Computed values

pristine Ru(0001) against hydroxylated m-ZrO₂(1̄11) carrying 4.5 μ-OH per nm², initial uptake of bis(ethylcyclopentadienyl)ruthenium after the inhibitor acetylacetone (enol) (100 Pa; a layer with a one-molecule gap in each cell wherever it stays), precursor at 10 Pa by transition-state theory on rev-vdW-DF2//r2SCAN+rVV10 (no better than guessing on published processes) (remark: this method missed its lab check on sticking probabilities; first steps on ideal surfaces, not a film's selectivity; this approach missed its lab check on selectivity; uptake on Ru(0001) may be too high; uptake on ZrO2 may be too low) → orders of magnitude by which uptake on Ru(0001) is faster than on ZrO₂ at 150 °C 21.3, orders of magnitude by which uptake on Ru(0001) is faster than on ZrO₂ at 250 °C 17.3, orders of magnitude by which uptake on Ru(0001) is faster than on ZrO₂ at 350 °C 14.5